Computed values

B24 Mo8 Pt3 Sc2 Ti11 [Pmmm] / r2SCAN / bulk modulus 251 GPa
Au4 Ni1 Pd4 Ta1 [Cmmm] / PBEsol / bulk modulus 197 GPa
hafnium pyroarsenate [C2] / r2SCAN / bulk modulus 91 GPa
Ac1 Ga1 In1 Ir1 Ni1 [P4/nmm] / r2SCAN / bulk modulus 106 GPa
magnesium bismuthate [P$\bar{3}$1m] / r2SCAN / bulk modulus 109 GPa
Ba5 Ge2 Te2 [Cmce] / r2SCAN / bulk modulus 30 GPa
Pt2 Se3 Tl1 [P$\bar{3}$m1] / r2SCAN+rVV10 / bulk modulus 42 GPa
BaCu3Al2 [Cmcm] / r2SCAN / bulk modulus 70 GPa
B6 Co8 Fe3 Ni12 [Fm$\bar{3}$m] / r2SCAN / bulk modulus 237 GPa
Ag1 Cu1 Sb2 Se4 [P2$_{1}$/m] / r2SCAN+D4 / bulk modulus 42 GPa
Cl2 Fe3 Mn1 Se2 Si1 [P3m1] / r2SCAN / bulk modulus 31 GPa
Cd6HfO8 [Fm-3m] / r2SCAN / bulk modulus 129 GPa
Hf10CoSb5 [I422] / r2SCAN / bulk modulus 130 GPa
As4 Hf8 Pt1 Te8 [R$\bar{3}$m] / r2SCAN / bulk modulus 66 GPa
B8 Br2 I1 Ir6 Pt2 [P$\bar{1}$] / r2SCAN / bulk modulus 44 GPa
Ni1 Pd2 Ti1 [P6$_{3}$/mmc] / r2SCAN / bulk modulus 199 GPa
Bi1 Cs2 Se3 Tl1 [P$\bar{1}$] / r2SCAN+rVV10 / bulk modulus 12 GPa
strontium triarsenide [C2/m] / r2SCAN+rVV10 / bulk modulus 45 GPa
TlBO3 [R-3c] / r2SCAN / bulk modulus 143 GPa
Cu3 Sb4 Th3 [I$\bar{4}$3d] / r2SCAN / bulk modulus 97 GPa
Bi3 In10 Ni12 Sn1 [R3m] / r2SCAN / bulk modulus 61 GPa
H2 O1 Zn1 [Pnma] / r2SCAN / bulk modulus 29 GPa
Mg3(BO3)2 [Pnnm] / r2SCAN / bulk modulus 136 GPa
N6 V5 [P6$_{3}$/mcm] / r2SCAN / bulk modulus 280 GPa